DFT results

r2SCAN+rVV10 run on Br3 Cr1 In1 [P2₁/c], (001) in-plane biaxial strain of -1.5%, no out-of-plane cell relaxation finished: largest on-site spin moment = 3.780 Bohr magnetons
PBE+U run on Er1 Li1 Se2 [R3̄m] finished: largest on-site spin moment = 2.992 Bohr magnetons
PBE+U run on Cd2 F6 Ni2 O1 [Fd3̄m] finished: largest on-site spin moment = 1.830 Bohr magnetons
hybrid DFT (HSE06) run on Al1 Cr2 O6 V1 [R3] (remark: not the ground state) finished: largest on-site spin moment = 2.501 Bohr magnetons
PBE+U run on Fe1 Ga1 O4 Sr1 [Pnma] finished: largest on-site spin moment = 4.280 Bohr magnetons
RPBE run on Hf2 O8 Ti1 V1 [P2] finished: largest on-site spin moment = 0.960 Bohr magnetons
DFT (PBE) run on As1 Co1 Mn1 [Pnma] finished: largest on-site spin moment = 3.050 Bohr magnetons
PBE+U run on MgFe3Ge2O8 [C2/m] finished: largest on-site spin moment = 3.740 Bohr magnetons